Crystal  Symmetry  Case  Theory  Result
NiCo2Nb2TiSi3(121) surface  Pnma  spin polarization neglected  r2SCAN meta-GGA  surface energy 2.68 J/m2
LaAsS  P21/m  -  r²SCAN+rVV10  energy of the cheapest swap of two unlike atoms 4.69 eV